{"compound": "TiV2C3", "space_group": "C2/m, no. 12", "method": "phonons alone in r2SCAN, at 300 K", "electronic mean free path ℓ at T = 300 K calculated with r²SCAN [nm]": 2.9}
{"compound": "La2Pt3Si5", "space_group": "Ibam, no. 72", "method": "phonons alone in r2SCAN, at 300 K", "electronic mean free path ℓ at T = 300 K calculated with r²SCAN [nm]": 7.4}
{"compound": "TiRhSi", "space_group": "Pnma, no. 62", "method": "phonons alone in r2SCAN, at 300 K", "electronic mean free path ℓ at T = 300 K calculated with r²SCAN [nm]": 1.4}
{"compound": "BiZr4Te3", "space_group": "Pmmn, no. 59", "method": "phonons alone in r2SCAN, at 300 K", "electronic mean free path ℓ at T = 300 K calculated with r²SCAN [nm]": 8.4}
{"compound": "La3Bi2Te", "space_group": "C2/m", "method": "phonons alone in r2SCAN, at 300 K", "electronic mean free path ℓ at T = 300 K calculated with r²SCAN [nm]": 10.9}
{"compound": "Nd2Pt4Al3", "space_group": "Cmce", "method": "phonons alone in r2SCAN, at 300 K", "electronic mean free path ℓ at T = 300 K calculated with r²SCAN [nm]": 3.3}
{"compound": "CaZnGe", "space_group": "P63/mmc, no. 194", "method": "phonons alone in r2SCAN, at 300 K", "electronic mean free path ℓ at T = 300 K calculated with r²SCAN [nm]": 7.0}
{"compound": "FeAl3Si2", "space_group": "I4cm, no. 108", "method": "phonons alone in r2SCAN, at 300 K", "electronic mean free path ℓ at T = 300 K calculated with r²SCAN [nm]": 6.1}
{"compound": "TmIr2P2", "space_group": "P4/nmm, no. 129", "method": "phonons alone in r2SCAN, at 300 K", "electronic mean free path ℓ at T = 300 K calculated with r²SCAN [nm]": 5.2}
{"compound": "Zr6Co2N", "space_group": "P21/c, no. 14", "method": "phonons alone in r2SCAN, at 300 K", "electronic mean free path ℓ at T = 300 K calculated with r²SCAN [nm]": 1.7}
{"compound": "ordered Hf0.5Ti1.5N", "space_group": "Amm2, no. 38", "method": "phonons alone in r2SCAN, at 300 K", "electronic mean free path ℓ at T = 300 K calculated with r²SCAN [nm]": 5.2}
{"compound": "Mg3Pt12Sb", "space_group": "P4/mmm, no. 123", "method": "phonons alone in r2SCAN, at 300 K", "electronic mean free path ℓ at T = 300 K calculated with r²SCAN [nm]": 4.4}
{"compound": "La2PdCu3", "space_group": "Fmmm, no. 69", "method": "phonons alone in r2SCAN, at 300 K", "electronic mean free path ℓ at T = 300 K calculated with r²SCAN [nm]": 4.2}
{"compound": "Cu4Se5S", "space_group": "Pmmn", "method": "phonons alone in r2SCAN, at 300 K", "electronic mean free path ℓ at T = 300 K calculated with r²SCAN [nm]": 2.2}
{"compound": "Th5Rh2", "space_group": "C2/c, no. 15", "method": "phonons alone in r2SCAN, at 300 K", "electronic mean free path ℓ at T = 300 K calculated with r²SCAN [nm]": 1.6}
{"compound": "β1-NdMg3", "method": "phonons alone in r2SCAN, at 300 K", "electronic mean free path ℓ at T = 300 K calculated with r²SCAN [nm]": 8.9}
{"compound": "WNiB2", "space_group": "Pnma, no. 62", "method": "phonons alone in r2SCAN, at 300 K", "electronic mean free path ℓ at T = 300 K calculated with r²SCAN [nm]": 8.5}
{"compound": "MgCu4In", "space_group": "F-43m, no. 216", "method": "phonons alone in r2SCAN, at 300 K", "electronic mean free path ℓ at T = 300 K calculated with r²SCAN [nm]": 10.8}
{"compound": "Rh4Zn3Sb", "space_group": "I4/mmm, no. 139", "method": "phonons alone in r2SCAN, at 300 K", "electronic mean free path ℓ at T = 300 K calculated with r²SCAN [nm]": 48.8}
{"compound": "Tb2RhAl3", "space_group": "R-3m, no. 166", "method": "phonons alone in r2SCAN, at 300 K", "electronic mean free path ℓ at T = 300 K calculated with r²SCAN [nm]": 6.1}
{"compound": "Tm4Os7Ge6", "space_group": "Im-3m, no. 229", "method": "phonons alone in r2SCAN, at 300 K", "electronic mean free path ℓ at T = 300 K calculated with r²SCAN [nm]": 2.1}
{"compound": "Tb2PtCu", "space_group": "P21/m, no. 11", "method": "phonons alone in r2SCAN, at 300 K", "electronic mean free path ℓ at T = 300 K calculated with r²SCAN [nm]": 6.7}
{"compound": "Tm3PbC", "space_group": "Pm-3m, no. 221", "method": "phonons alone in r2SCAN, at 300 K", "electronic mean free path ℓ at T = 300 K calculated with r²SCAN [nm]": 6.7}
{"compound": "KCu2Se2", "space_group": "I4/mmm, no. 139", "method": "phonons alone in r2SCAN, at 300 K", "electronic mean free path ℓ at T = 300 K calculated with r²SCAN [nm]": 5.4}